Computed values

At the DFT (r2SCAN) level, Pd3PtSi4 in Pm shows a volume of 14.9 A^3/atom. At the DFT-PBEsol level, neutral V_C (site 5 of 5) in Si8C7Ge in Pmm2 (64-atom supercell) shows an average DOS within approximately ±0.4 eV of the Fermi level of 0.089 states/eV per atom. According to DFT (r2SCAN), the (010) surface plane of YPt2In in P2_1/m (film 6.5 angstroms in thickness) has a surface energy of 1.39 J/m². According to DFT (r2SCAN), Pd_Co (site 3 of 3) in Co4Ni3Ag in P-4m2 (sublattice concentration 1/16) has a unit-cell parameter a of 3.627 Å, a unit cell dimension c of 7.065 Å, a doped-site bond distance d_avg, averaged over the 12 nearest neighbours of 2.598 Å and a change in average atomic volume of 1.277 %.